Computed values

Li2ZnCl4 [Fd-3m] by HSE06 → computed band gap 5.82 eV
Rb2CeBr4Cl2 [C2/m, no. 12] by HSE06 → computed band gap 2.60 eV
Ac2UO6 [Immm, no. 71] by r²SCAN → computed band gap 1.90 eV
NaCeSn [P63/mmc, no. 194] by r²SCAN → computed band gap 0.00 eV
CrSeBr (chromium selenide bromide) [Pmmn, no. 59] by HSE06 → computed band gap 1.06 eV
Mn3Te4 [C2/m] by r²SCAN → computed band gap 0.00 eV
layered lithium chromite [R-3m, no. 166] by HSE06 → computed band gap 4.97 eV
K2MgV3F12 [C2/m, no. 12] by r²SCAN+U → computed band gap 0.00 eV
RbK2Bi [Fm-3m] by r²SCAN+rVV10 → computed band gap 0.83 eV
Sr4CuAgN2 [Amm2, no. 38] by HSE06 → computed band gap 0.00 eV
Nb3Sb(PO4)6 [Pc, no. 7] by HSE06 → computed band gap 2.91 eV
C6H12N4OS [P-1, no. 2] by HSE06 → computed band gap 3.64 eV
TlNpMoO6 [P-31c] by r²SCAN → computed band gap 0.82 eV
FrLiMnS2 [I-4m2, no. 119] by HSE06 → computed band gap 3.46 eV
La2WC3 [Cmce, no. 64] by HSE06 → computed band gap 0.39 eV
C2H8N2O3 [Pna21, no. 33] by HSE06 → computed band gap 5.65 eV